Relaxed structures from a DFT study of Zr on Si's site next to interstitial Na in SiO2 (P3221)

They can include metastable forms, forms that only their symmetry keeps from distorting, and reference structures, such as a clean host or a free molecule. Many lattices were held, and may come from another functional. Learned potentials proposed many of the starting structures, and made any amorphous part.

A supercell with the defect (1 Na, 96 O, 47 Si and 1 Zr atoms, net moment 1 μB), relaxed in HSE06:
145
Lattice="-12.2981 4.2602 0 -2.4596 -12.7805 0 7.3788 4.2602 10.8321" pbc="T T T"
Si -6.11 -1.98 0.041
Si -6.172 -10.405 0.05
Si -1.239 -2.011 0.103
Si -3.681 -6.376 0.167
O -11.686 -5.986 0.448
O -7.049 -5.979 0.473
O -9.521 -1.761 0.595
O -7.176 2.492 0.578
O -4.699 -1.653 0.747
O -12.131 2.489 0.83
O -4.882 -9.992 0.875
O -2.261 -6.126 0.859
O -13.789 -7.259 1.025
O -11.991 -2.366 1.106
O -9.617 1.798 1.073
O -4.769 1.769 1.122
O -2.311 -2.577 1.163
O -7.109 -2.499 1.196
O -4.746 -6.858 1.309
O -9.379 -6.668 1.255
Zr -3.374 -11.237 1.53
Si -10.898 -6.477 1.775
Si -6.255 -6.473 1.77
Si -8.576 -2.259 1.804
Si -6.214 1.979 1.759
Si -1.077 -6.46 1.893
Si -3.746 -2.342 1.859
Si -10.987 2.044 1.863
O -2.094 0.124 2.24
O -4.325 -3.784 2.302
O -11.371 -7.863 2.448
O -6.889 -7.822 2.424
O -9.094 -3.638 2.448
O -6.712 0.595 2.408
O -11.363 0.652 2.57
O -1.311 -7.832 2.67
Na -4.956 -8.813 2.796
O -3.041 -9.762 2.925
O -10.981 -5.351 2.933
O -6.205 3.092 2.94
O -6.227 -5.401 2.961
O -1.026 -5.273 2.975
O -8.544 -1.159 2.984
O 1.463 -1.069 2.98
O -3.741 -1.487 3.24
Si -7.747 -8.559 3.599
Si -10.025 -4.25 3.614
Si -5.165 -4.339 3.56
Si -2.805 -0.212 3.614
Si -7.578 -0.036 3.613
Si -9.86 4.309 3.605
Si -2.294 -8.595 3.681
Si -0.065 -4.203 3.681
O -3.456 -7.554 4.211
O -3.683 1.009 4.233
O -6 -3.194 4.303
O -10.903 -3.097 4.305
O -0.99 -3.038 4.28
O -8.479 1.099 4.305
O 1.54 1.193 4.289
O -8.633 -7.503 4.402
O -4.159 -5.051 4.599
O -4.162 3.53 4.562
O -6.596 -0.672 4.724
O -9.112 -4.939 4.753
O -1.719 -0.574 4.764
O -8.96 3.631 4.766
O 0.804 -4.868 4.863
O -1.458 -9.094 4.963
Si -3.603 -6.375 5.319
Si -3.696 2.172 5.349
Si -6.065 -2.028 5.411
Si -1.11 -1.906 5.416
Si -8.54 2.235 5.445
Si -8.582 -6.277 5.459
Si 1.318 -6.259 5.485
Si 1.39 2.225 5.514
O -7.063 -6.045 5.935
O -2.22 2.451 5.941
O -2.169 -6.086 5.98
O -4.618 -1.753 6.06
O 0.327 -1.611 6.073
O -7.106 2.429 6.145
O -9.538 -1.774 6.155
O 2.784 2.389 6.285
O -4.637 -6.854 6.464
O 0.248 1.7 6.522
O 0.291 -6.761 6.621
O -7.074 -2.509 6.573
O 2.723 -2.49 6.588
O -2.096 -2.423 6.573
O -4.659 1.794 6.58
O -7.012 6.099 6.739
Si -6.072 -6.52 7.117
Si -1.213 1.986 7.126
Si -1.192 -6.515 7.193
Si -3.569 -2.255 7.178
Si 1.284 -2.191 7.236
Si -8.495 -2.267 7.284
Si -6.085 2.001 7.312
Si 3.837 1.996 7.426
O -3.961 -3.735 7.686
O -1.753 0.632 7.807
O -4.192 4.939 7.819
O -1.693 -7.877 7.884
O 0.691 -3.549 7.863
O -9 -3.645 7.954
O -6.531 0.648 8.06
O 3.419 0.599 8.106
O -5.965 -5.352 8.218
O -1.194 -5.328 8.283
O -1.132 3.135 8.257
O 3.914 -5.407 8.433
O -3.561 -1.161 8.37
O 1.413 -1.087 8.4
O -6.008 3.172 8.417
O 3.871 3.158 8.543
Si -4.968 -4.251 8.831
Si -0.281 -4.201 8.976
Si -2.661 0.021 8.992
Si -0.21 4.241 8.979
Si -5.07 4.331 9.024
Si 2.35 -8.454 9.142
Si -7.469 -0.057 9.177
Si 2.362 -0.032 9.151
O -5.763 -2.951 9.329
O -1.231 -3.063 9.62
O -3.587 1.179 9.626
O -1.172 5.366 9.611
O 1.447 -7.275 9.742
O -5.993 5.45 9.725
O 1.433 1.128 9.76
O 3.84 -3.238 9.856
O -4.16 -4.885 10.069
O -4.066 3.716 10.126
O 0.591 -4.837 10.161
O -1.706 -0.551 10.162
O 0.687 3.596 10.154
O 3.184 -0.75 10.333
O -6.568 -0.722 10.347
O 5.726 3.693 10.323
Si -5.778 -2.101 10.705
Si -1.234 6.514 10.742
Si -1.183 -1.94 10.775
Si -3.599 2.319 10.772
